Simulation summary

formula, space group, case, method, remark, formation energy from the elements [eV atom⁻¹], measured
tetragonal MnCo3, I4/mmm, -, MACE-MPA-0 (machine-learned potential), -, 0.03, -
beta-RuP4, -, -, PET-OMAD-S (machine-learned potential), -, -0.52, -
BaNiGe, P4/nmm, -, DFT-LDA, doubtful: it includes the strain energy of another functional's geometry, -0.46, -
rhombohedral RuCoNi2, R-3m, -, PET-OMat-S (machine-learned potential), -, 0.13, -
tetragonal Ti5Zn4Al, P4/mmm, -, PET-OMat-S (machine-learned potential), -, -0.25, -
cubic RhCoAl2, Fm-3m, -, MS-B86bl, doubtful: it includes the strain energy of another functional's geometry, -0.88, -
tetragonal TlHF2, I4/mcm, -, vdW-DF3-opt2, doubtful: it includes the strain energy of another functional's geometry, -1.80, -
rhombohedral ordered ZnAl0.5Ga1.5Se4, R-3m, -, HSE06 hybrid DFT, -, -0.71, -
ilmenite-type NiTiO3, -, -, r2SCAN+rVV10, doubtful: it includes the strain energy of another functional's geometry, -2.55, formation enthalpy = -287.35 kcal/mol (298 K)
hexagonal Co2AgAl, P-6m2, -, GGA-PBEsol, -, 0.10, -
tetragonal Ra2TeF2, I4/mmm, -, GGA-PBEsol, -, -2.95, -
monoclinic Cu2HfSeS2, P21/m, -, PET-MAD-S 1.6 (machine-learned potential), -, -0.98, -
Mg5ZnGa4, P4/mmm, -, DFT-LDA, doubtful: it includes the strain energy of another functional's geometry, -0.11, -
La4Y4Sc, I4/mmm, -, GGA-PBEsol, -, 0.04, -
monoclinic NaOsOCl4, C2/m, "two-dimensional structure, 1-layer slab", r2SCAN+D3(BJ), -, -1.10, -
orthorhombic Mg8SbAs3N2, Amm2, -, PET-OMAD-S (machine-learned potential), -, -0.59, -
hexagonal LaCuGa, P-62m, -, PET-OMAD-S (machine-learned potential), -, -0.46, -
rhombohedral Ni2Cu2Al3, R3m, -, r2SCAN+rVV10, doubtful: it includes the strain energy of another functional's geometry, -0.09, -
tetragonal TiV5Pt2, P-4m2, -, MACE-MPA-0 (machine-learned potential), -, -0.47, -
triclinic Co2Ni3Pt5Cu6, P1, -, r2SCAN meta-GGA, -, -0.01, -
La4SnPbO10, P2/m, -, SCAN+rVV10, -, -2.98, -
monoclinic La2CeSn3Bi6, C2/m, -, HSE06 hybrid DFT, doubtful: it includes the strain energy of another functional's geometry, -0.54, -
CdSnSCl2, Cmcm, -, r2SCAN+rVV10, -, -1.10, -
hexagonal Cd3S2Te, P63mc, -, r2SCAN meta-GGA, -, -0.70, -
Ra2Sr4NiPdO10, C2/m, -, N12, doubtful: it includes the strain energy of another functional's geometry, -1.93, -
monoclinic ZrVTe4, P2/m, -, r2SCAN+rVV10, doubtful: it includes the strain energy of another functional's geometry, -0.73, -
hexagonal MgLu2B6, P6/mmm, -, AM05, doubtful: it includes the strain energy of another functional's geometry, -0.52, -
ScHf4Zn5, P4/mmm, -, GGA-PBEsol, -, -0.25, -
FeCoPdNi, P4mm, -, HSE06 hybrid DFT, doubtful: it includes the strain energy of another functional's geometry, -0.16, -
Pd2AuZn6, P-62m, -, TM, doubtful: it includes the strain energy of another functional's geometry, -0.27, -
Fe2Co2Pd4AsP3, Fmm2, -, AM05, doubtful: it includes the strain energy of another functional's geometry, -0.59, -
orthorhombic W3NbMo2Pt2, I212121, -, r2SCAN meta-GGA, doubtful: it includes the strain energy of another functional's geometry, -0.05, -